Computed values

Within HSE06-D3(BJ)//r2SCAN+rVV10 with a ωB97M-V cluster correction, the reaction O-GaMe2* + AcOH → O-GaMe(OAc)* + CH4 (co-reactant's ligand exchange; following O-H* + GaMe3 → O-GaMe2* + CH4; the grafted Ga is bonded to one O and one OH of the surface) on α-cristobalite SiO2(101) surface with 4.9 single silanol groups/nm² (1.63 nm² cell) (remark: r2SCAN+rVV10 missed its lab check on barriers) is found to have an energy barrier relative to the adsorbed reactants of 0.89 eV, an E(TS) − E(separated reactants) of -0.08 eV and a reverse activation barrier E_a,r with respect to the adsorbed products of 1.07 eV.